an isolated pair of neutral Fe and Ag atoms (lowest electronic state found, positive if the Ag end is positive) was studied in scalar-relativistic r2SCAN, where its electric dipole moment μ(r = 0.3 Å) equals 1.01 D, its electric dipole moment μ(r = 0.35 Å) equals 2.31 D, its electric dipole moment μ(r = 0.4 Å) equals 2.32 D, its electric dipole moment μ(r = 0.45 Å) equals 2.65 D, its electric dipole moment μ(r = 0.5 Å) equals 0.93 D and its electric dipole moment μ(r = 0.6 Å) equals 0.26 D. Within scalar-relativistic r2SCAN, a pair of neutral Cr and Ag atoms in vacuum (lowest electronic state found, positive if the Ag end is positive) is found to have an electric dipole moment μ(r = 2 Å) of -1.57 D, an electric dipole moment μ(r = 2.2 Å) of -1.60 D and an electric dipole moment μ(r = 2.4 Å) of -1.65 D. a pair of neutral Sr and Tl atoms in vacuum (lowest electronic state found, positive if the Tl end is positive) was studied in scalar-relativistic r2SCAN, where its electric dipole moment μ(r = 1.4 Å) equals -8.21 D, its electric dipole moment μ(r = 1.5 Å) equals -1.84 D, its electric dipole moment μ(r = 1.6 Å) equals -2.07 D, its electric dipole moment μ(r = 1.8 Å) equals -2.24 D, its electric dipole moment μ(r = 2 Å) equals -2.34 D and its electric dipole moment μ(r = 2.2 Å) equals -2.75 D. a pair of neutral Sr and Ag atoms in vacuum (lowest electronic state found, positive if the Ag end is positive) was studied in scalar-relativistic r2SCAN, where its electric dipole moment μ(r = 0.3 Å) equals 0.76 D, its electric dipole moment μ(r = 0.35 Å) equals -0.72 D, its electric dipole moment μ(r = 0.4 Å) equals 1.44 D, its electric dipole moment μ(r = 0.45 Å) equals -1.87 D, its electric dipole moment μ(r = 0.5 Å) equals -2.09 D and its electric dipole moment μ(r = 0.6 Å) equals -4.58 D.